Computed values

According to PBE+D3(BJ), PbZnSSe (space group P3m1) (-0.75% axial strain in the [11̄00] direction) has a lattice constant a of 3.898 Å, a lattice constant c of 15.21 Å, a density of 6.333 g/cm³, a mean distance to the nearest neighbour of 2.548 Å, a shortest distance from Se to its first shell of neighbours of 2.758 Å and a longest distance from Se to its first shell of neighbours of 2.806 Å.

According to GGA-PBE, Mo₂ZrN₃ (space group P3̄m1) ((0001) in-plane biaxial strain of +2%) has a lattice constant a of 3.058 Å, a lattice constant c of 16.35 Å, a density of 8.154 g/cm³, a mean distance to the nearest neighbour of 2.195 Å, a shortest distance from N to its first shell of neighbours of 2.149 Å and a longest distance from N to its first shell of neighbours of 2.341 Å.

At the GGA-PBE level, Hf₂Ta₃C₅ (space group R3̄m) (at 3 GPa) shows a lattice constant a of 3.200 Å, a lattice constant c of 39.21 Å, a density of 13.75 g/cm³, a mean distance to the nearest neighbour of 2.254 Å, a shortest distance from Ta to its first shell of neighbours of 2.238 Å and a longest distance from Ta to its first shell of neighbours of 2.246 Å.

According to r2SCAN meta-GGA, Pb₃ZrTi₂O₉ (space group Pmm2) ((100) in-plane biaxial strain of -1%) has a lattice constant a of 4.009 Å, a lattice constant b of 11.71 Å, a lattice constant c of 4.278 Å, a density of 7.874 g/cm³, a mean distance to the nearest neighbour of 2.022 Å and a shortest distance from Pb to its first shell of neighbours of 2.477 Å.